According to RPBE, the (010) surface of Pd3B (Pnma) (remark: on (010), nearest to B and Pd, at a higher saddle than the lowest, with the bond at 1.30 Å) has an ETS for O2 dissociation in RPBE of 0.52 eV. At the RPBE level, the (13-41) surface of MgAg6Zn6 (R-3) (remark: on (13−41), next to Zn, at a higher saddle than the lowest, with the bond at 1.52 Å) shows an ETS for O2 dissociation in RPBE of -0.735 eV. According to RPBE, InPt7Ca2As3(116) surface (#119) (remark: on (116), next to Ca, at a higher saddle than the lowest, with the bond at 1.37 Å) has an ETS for O2 dissociation in RPBE of -0.22 eV. According to RPBE, the (010) surface of AgRhTe4 (P21/c) (remark: on (010), next to Te, at a higher saddle than the lowest, with the bond at 1.38 Å) has an ETS for O2 dissociation in RPBE of 0.78 eV. According to RPBE, Pd13B2(103) surface (#2) (remark: on (103), nearest to B, at a higher saddle than the lowest, with the bond at 1.39 Å) has an ETS for O2 dissociation in RPBE of -0.01 eV.